Q: What does r2SCAN+rVV10 give for ordered Cd0.5Zn0.5Se in Pmn21 (300 K)?
A: The 50% quantile of the κL-weighted phonon frequency distribution for a 100 nm grain size is 48 cm^-1 and the 90% quantile of the κL-weighted phonon frequency distribution for a 100 nm grain size is 109 cm^-1.

Task: estimate the r2SCAN with spin–orbit coupling result for electrons in TeO3 in C2/m.
Answer: S (300 K, doping 1e+18 cm⁻³) -396 μV K⁻¹, S (300 K, doping 1e+19 cm⁻³) -206 μV K⁻¹ and S (300 K, doping 1e+20 cm⁻³) -66 μV K⁻¹

Task: estimate the r2SCAN with spin–orbit coupling result for p-type conduction in Sr3Co(CN)3 in P63/m (remark: The undoped crystal's own electrons and holes change the coefficient by 10 μV/K or more up to 10¹⁸ per cm³ at 900 K, and the second set's often at heavier doping and lower temperature too. Those values hang on the gap, and on giving electrons and holes the same relaxation time. r2SCAN usually makes a gap too narrow. HSE06 gives these bands a gap of 1.68 eV).
Answer: S (300 K, doping 1e+18 cm⁻³) 761 μV K⁻¹, S (300 K, doping 1e+19 cm⁻³) 563 μV K⁻¹, S (300 K, doping 1e+20 cm⁻³) 364 μV K⁻¹ and S (300 K, doping 1e+21 cm⁻³) 162 μV K⁻¹

Q: What does HSE06 with spin–orbit coupling give for free carriers (electrons) in K3As in P63/mmc?
A: The S (900 K, doping 1e+18 cm⁻³) is -306 μV K⁻¹, the S (900 K, doping 1e+19 cm⁻³) is -219 μV K⁻¹ and the S (900 K, doping 1e+20 cm⁻³) is -84 μV K⁻¹.